Q: What does DFT-PBEsol give for the bismuth yttrium indium oxide Bi$_{2}$YInO$_{6}$ (Pc) (+2.4% biaxial strain parallel to (001))?
A: The elastic strain energy is 9.397 meV/atom and the mean in-plane normal stress in the tension-positive convention is 4.421 GPa.

Q: What does DFT-r2SCAN give for RbKCl2F12 (R-3) (+2% biaxial strain in the (11-20) plane, other dimensions held)?
A: The elastic strain energy is 0.209 meV/atom and the mean in-plane normal stress in the tension-positive convention is 0.876 GPa.

Q: What does optPBE-vdW give for manganese disulfide (MnS$_{2}$) (P6$_{3}$mc) (-2.4% biaxial strain parallel to (0001)) (remark: doubtful)?
A: The elastic strain energy is 7.118 meV/atom.

Q: What does DFT-r2SCAN give for Pt$_{3}$AgCu$_{4}$ intermetallic (Pmm2) (uniaxial ε_[010] = -3%, ε$_{⊥}$ = 0) (remark: doubtful)?
A: The elastic strain energy is 8.549 meV/atom.

Q: What does rVV10 give for C$_{13}$H$_{6}$Cl$_{2}$N$_{3}$O$_{2}$ (P2$_{1}$/c) (-4.5% biaxial (001) strain at constant perpendicular cell length)?
A: The elastic strain energy is 5.677 meV/atom and the mean in-plane normal stress in the tension-positive convention is -1.984 GPa.

Q: What does BEEF-vdW give for In3Ga4P3Sb4 (R3m) (+2.25% uniaxial strain along [0001])?
A: The elastic strain energy is 3.766 meV/atom and the uniaxial stress (tension positive) is 1.826 GPa.

Q: What does DFT-PBEsol give for Mg2RhCuO6 (R3) (+1% uniaxial strain along [11-20])?
A: The elastic strain energy is 0.514 meV/atom and the uniaxial stress (tension positive) is 1.787 GPa.

Q: What does DFT (LDA) give for BaAg$_{2}$SnSe$_{3}$Te (P1) (-3% biaxial strain parallel to (001))?
A: The elastic strain energy is 8.644 meV/atom and the mean in-plane normal stress in the tension-positive convention is -1.674 GPa.

Q: What does PET-MAD-S 1.6 (machine-learned potential) give for Ti$_{2}$RuNiBi$_{2}$ intermetallic (I-42d) (-0.8% biaxial strain parallel to (001))?
A: The elastic strain energy is 1.622 meV/atom and the mean in-plane normal stress in the tension-positive convention is -1.711 GPa.

Task: estimate the MACE-MPA-0 (machine-learned potential) result for CsIrF6 (R-3m) (-0.75% uniaxial strain along [0001]).
Answer: elastic strain energy 0.101 meV/atom and uniaxial stress (tension positive) -0.205 GPa

Task: estimate the bond-order (force field) result for SC16 gallium arsenide (uniaxially strained by +2% along [110]).
Answer: elastic strain energy -46.62 meV/atom and uniaxial stress (tension positive) 3.340 GPa

Task: estimate the PET-OMAD-S (machine-learned potential) result for cupric oxide (CuO) (P4$_{2}$/mmc) (+1.5% biaxial strain parallel to (110)).
Answer: elastic strain energy 1.634 meV/atom and mean in-plane normal stress in the tension-positive convention 1.647 GPa

Q: What does DFT-PBEsol give for YZnAl intermetallic (P6$_{3}$/mmc) (-3.6% biaxial strain parallel to (0001))?
A: The elastic strain energy is 28.20 meV/atom and the mean in-plane normal stress in the tension-positive convention is -6.590 GPa.

Q: What does MACE-MPA-0 (machine-learned potential) give for La2Pt4InSi3 (P-4m2) (+2% biaxial strain in the (001) plane)?
A: The elastic strain energy is 5.093 meV/atom and the mean in-plane normal stress in the tension-positive convention is 2.082 GPa.

Task: estimate the DFT-PBEsol result for the barium strontium niobium oxide Ba$_{3}$SrNb$_{2}$O$_{9}$ (P6$_{3}$/mmc) (+1% biaxial strain parallel to (0001)).
Answer: elastic strain energy 1.487 meV/atom and mean in-plane normal stress in the tension-positive convention 1.675 GPa

Task: estimate the DFT-PBEsol result for TaW$_{5}$Mo$_{4}$ intermetallic (P4/mmm) (-1.5% biaxial strain parallel to (001)).
Answer: elastic strain energy 12.37 meV/atom and mean in-plane normal stress in the tension-positive convention -8.641 GPa